A P-for-N substitution paired with a Fe-for-Ga substitution in GaN (charge -1, spin 2, about Cs symmetry, nucleus: Ga with 4 N at 1.95 Å, 4.74 Å from the atom with the most spin) was studied in DD-PBE0 on HSE06 geometries (remark: the isotropic part lacks core polarization), where its isotropic ⁶⁹Ga hyperfine coupling a equals 12.4 MHz and its axial ⁶⁹Ga hyperfine coupling b (A∥ = a + 2b) equals 0.84 MHz.
Randomly placed Co atoms on Si sites in CoSi2 (space group Fm-3m) (2.9 per 100 lattice sites, or 4% of the Si sites, begun with parallel moments) was studied in LDA on PBEsol geometries, where its density of states at the Fermi level equals 0.41 states/(eV atom).
The reaction As-As + HF → As-F + H-As of one molecule with one As-As bond in amorphous As2Se3 (lowest found in a search over such bonds) was studied in r2SCAN+rVV10 (remark: barely checked against measurements; a learned potential made the glass; probably about 0.2 eV too low, to judge by coupled cluster on molecules), where its transition-state energy (relative to the free gas and the empty glass) equals 0.76 eV.
Within r2SCAN, a Si-for-Ga substitution paired with a Li-for-Ga substitution in β-Ga$_{2}$O$_{3}$ (charge -1, at a 4-fold site of Ga and a 6-fold site of Ga, C1 symmetry, local vibrational mode: the 3rd highest of 4, mainly a stretch of O-Si) is found to have a share of the mode's kinetic energy (on an O 1.65 Å from the defect's Si) of 0.53, a share of the mode's kinetic energy (on the defect's Si) of 0.27 and a share of the mode's kinetic energy (on an O 1.61 Å from the defect's Si) of 0.06.